HSE06 run on HfO₂, tetragonal, S.G. P42/nmc, cation sites 3.12% Sr and 6.25% Nb, stress-free, one quasi-random Hf29Nb2SrO64 cell (remark: not checked against measurements; the tetragonal cell is distorted, and is tetragonal only on average) finished: computed band gap (counting any defect levels) = 4.96 eV
r²SCAN+rVV10 run on rutile TiO2 with 2 Y for Ti and 1 Mo for Ti in 16 formula units, lowest arrangement found, stress-free, space group P1 (remark: not checked against measurements; the rutile cell is partly reconstructed; the rutile cell can't hold a distortion that may lower it) finished: computed band gap = 2.09 eV
HSE06 on r²SCAN+rVV10 geometries run on perovskite-type CaTiO₃ in which sodium replaces 1 of the calcium atoms and tantalum replaces 1 of the titanium atoms in 8 formula units, one quasi-random cell, stress-free, space group P1 (remark: not checked against measurements) finished: computed band gap = 4.05 eV
HSE06 on r²SCAN+rVV10 geometries run on monoclinic (P21/c) HfO2 with Y on 12.5% of the cation sites, Ti on 6.25% of the cation sites and compensating vacancies on 3.12% of the O sites, stress-free, one quasi-random Hf26Y4Ti2O62 cell (remark: not checked against measurements) finished: computed band gap (counting any defect levels) = 4.54 eV